PBEsol at r²SCAN's lattice run on alpha-aluminium oxide (R3̄c, No. 167), substitutional F on the O site (F_{O}), C1 geometry, q = -1 finished: length of the shortest F–Al bond at the defect center = 1.759 angstrom